Relaxed structures from a DFT study of the aqueous cleavage of the Ge-H bond of GeH(GeH3)F-H (a cluster model of germanium) by F⁻; 3 further explicit waters

They can include metastable forms and fragments. Learned potentials proposed many of the starting structures.

The reactants' complex (2 F, 2 Ge, 11 H and 3 O atoms, charge -1, singlet), relaxed in B3LYP-D4 in a continuum of water:
18
pbc="F F F"
F -0.5 -1.724 1.383
Ge -0.435 -0.307 2.551
Ge -0.123 1.669 1.162
H 0.741 -0.708 3.458
F 0.336 -0.776 -2.519
O 0.794 1.751 -2.779
O 1.711 -1.708 -0.497
O -1.834 -1.236 -1.133
H -1.786 -0.44 3.275
H 1.192 1.536 0.378
H -1.309 1.807 0.197
H -0.056 2.893 2.093
H 0.615 0.773 -2.668
H 0.911 2.08 -1.876
H 1.214 -1.351 -1.283
H 1.031 -1.782 0.194
H -1.475 -1.425 -0.249
H -1.027 -1.052 -1.685

The products' complex (2 F, 2 Ge, 11 H and 3 O atoms, charge -1, singlet), relaxed in B3LYP-D4 in a continuum of water:
18
pbc="F F F"
F 0.128 -0.154 1.658
Ge -1.242 -0.564 0.303
Ge 0.392 -0.826 -1.482
H 0.269 -3.475 0.687
F -2.706 -0.821 -0.949
O -1.88 1.133 0.611
O 2.124 1.453 0.995
O 0.025 3.069 -0.025
H -1.809 -1.646 1.238
H 1.835 -0.929 -0.952
H 0.295 0.392 -2.423
H 0.073 -2.095 -2.299
H -2.667 1.256 0.055
H 1.006 -3.642 0.596
H 1.42 0.811 1.262
H 2.591 1.009 0.271
H 0.836 2.606 0.275
H -0.689 2.421 0.179

An intermediate (2 F, 2 Ge, 11 H and 3 O atoms, charge -1, singlet), relaxed in B3LYP-D4 in a continuum of water:
18
pbc="F F F"
F -1.32 0.921 2.201
Ge -0.116 -0.552 1.596
Ge 1.502 1.044 0.728
H -1.267 -1.12 0.753
F 1.037 -2.082 0.938
O -0.701 0.414 -2.101
O 0.647 -1.969 -1.667
O -2.353 1.708 -0.192
H 0.022 -1.068 3.037
H 2.566 1.34 1.811
H 0.836 2.381 0.348
H 2.238 0.492 -0.509
H 0.012 1.039 -2.301
H -0.236 -0.439 -1.917
H 0.813 -2.078 -0.695
H 0.1 -2.728 -1.917
H -1.766 1.224 -0.813
H -2.015 1.472 0.7

An intermediate (2 F, 2 Ge, 11 H and 3 O atoms, charge -1, singlet), relaxed in B3LYP-D4 in a continuum of water:
18
pbc="F F F"
F -2.361 -0.87 2.709
Ge -1.269 -1.186 1.216
Ge 0.536 0.36 1.733
H -1.057 -2.688 1.449
F 0.321 0.353 -2.222
O -1.729 1.783 -1.497
O 2.657 1.232 -1.486
O -0.006 -1.738 -0.813
H -2.306 -0.82 0.146
H 0.572 0.618 3.254
H 0.317 1.7 1.009
H 1.891 -0.228 1.295
H -2.121 1.282 -0.766
H -0.94 1.239 -1.771
H 1.756 0.9 -1.757
H 2.715 1.027 -0.541
H 0.143 -0.917 -1.382
H 0.882 -2.047 -0.577
